With rev-vdW-DF2, we obtain for the band of the antisymmetric C-H stretch of CH3 bonded to C (2 modes per cell) at the reacting site after the step O-H* + SiMe3(OEt) → O-SiMe2(OEt)* + CH4 on α-cristobalite SiO2(101) with a single-silanol density of 4.9 nm⁻² (computational cell 1.6 nm² in area) (remark: such values missed their lab check in r2SCAN+rVV10; the product may have lower forms) a harmonic freq. (intensity-weighted avg.) of 3025 cm^-1.